First-principles data

- LaYIr$_2$P$_2$O$_2$ [P4mm, No. 99]: r²SCAN La 5d partial density of states at the Fermi level per eV per La atom 0.16, La 4f partial density of states at the Fermi level per eV per La atom 0.068, Y 4d partial density of states at the Fermi level per eV per Y atom 0.12, Ir 5d partial density of states at the Fermi level per eV per Ir atom 0.29, P 3p partial density of states at the Fermi level per eV per P atom 0.30, O 2p partial density of states at the Fermi level per eV per O atom 0.032
- C9H14BrCl3 [P-1]: r2SCAN+rVV10 hole effective mass at 5 degrees from the crystallographic a direction 13 m_0, effective mass of holes at 12° to the c-axis 21 m_0
- Ti3Nb3Si4 [Amm2]: r²SCAN L* value 75, a* 3, CIELAB b* (+ yellow, − blue) 2, C*$_{ab}$ 4
- Sc2Ni4ZnGe3 [P-4m2]: r²SCAN (remark: metallic, and in good metals electrons carry most of the heat) bulk modulus divided by modulus of rigidity 3.24, longitudinal elastic wave velocity (v$_l$) 5.34 km s⁻¹, transverse acoustic velocity 2.50 km s⁻¹, mean acoustic wave velocity 2.81 km s⁻¹, Debye temp. 342 K, minimal lattice thermal conductivity (k$_{min}$) 0.96 W/(m K)
- HfPd5Al4 [P4/mmm]: r²SCAN Bader partial charge averaged over Hf sites 1.39 e, Bader partial charge averaged over Pd sites -1.73 e, Bader partial charge averaged over Al sites 1.81 e
- InGeTe$_3$ [R$\bar{3}$, No. 148]: r2SCAN+SOC valence-band spin splitting Δ$_v$ 0.00 meV, coefficient α of the SOC-induced valence-band spin splitting 0.00 eV Å, SOC-induced conduction-band spin splitting 0.00 meV, conduction-band spin-splitting constant α 0.00 eV Å
- Sn3Bi4 [P-43m]: r2SCAN+rVV10 Bader partial charge averaged over Sn sites 0.14 e, Bader partial charge averaged over Bi sites -0.11 e
- FrHg$_2$F$_7$ [Cmmm, No. 65]: HSE largest sphere-integrated Hg moment magnitude 0.32 μB, largest sphere-integrated F moment magnitude 0.25 μB
- Sr$_3$YAg$_4$ [P4/mmm, No. 123]: r²SCAN ΔH$_f$ -0.2 eV/atom
- Na$_3$AcS$_3$ [R$\bar{3}$, No. 148]: r2SCAN+rVV10 conduction-band effective mass 0.38 m_0
- MgNi$_7$As$_2$ [I4/mmm, No. 139]: r²SCAN shortest Ni–As bond length 2.30 Å, shortest Mg–Ni bond length 2.58 Å, d$_{NN}$(Ni–Ni) 2.58 Å
- Ti$_8$CN$_7$ [Fm$\bar{3}$m, No. 225]: r²SCAN average volume per atom 10 A^3/atom
- Sr$_4$SbAsBr$_2$ [P2/m, No. 10]: r2SCAN+rVV10 Sb 5s orbital occupancy per atom 1.7, centre of gravity of the occupied Sb 5s states with respect to the top of the valence band -7.78 eV, Sb 5p orbital occupancy per atom 5.0, centre of gravity of the occupied Sb 5p states with respect to the top of the valence band -0.81 eV, As 4s orbital occupancy per atom 1.8, centre of gravity of the occupied As 4s states with respect to the top of the valence band -9.07 eV
- TiTa4Fe5 [P4/mmm]: r²SCAN logarithmic derivative of the magnetic moment with respect to volume 3.04, bulk modulus B 191 GPa
- AgMn(PO$_4$)$_2$ [P$\bar{1}$, No. 2]: r2SCAN+U formation energy relative to the convex hull 72 meV per atom, ρ 3.88 g/cc
- BaCaSn [P6$_3$mc, No. 186]: r²SCAN mean atoms-in-molecules (AIM) basin volume for Ba 32.3 Å3, mean atoms-in-molecules (AIM) basin volume for Ca 18.1 Å3, mean atoms-in-molecules (AIM) basin volume for Sn 62.4 Å3